baddeleyite-type HfO2, substitutional Pd on the Hf site (Pd_Hf), charge -3, spin 1/2, about C1 symmetry, nucleus: Hf with 7 O at 2.05 to 2.32 Å, 2.91 Å from the atom with the most spin by r2SCAN on HSE06 geometries (remark: hardly checked against measurements for such a metal; the isotropic part lacks core polarization) => isotropic hyperfine coupling constant of ¹⁷⁷Hf -4.53 MHz, ¹⁷⁷Hf dipolar HFC A_dip (A∥ = A_iso + 2A_dip) 0.26 MHz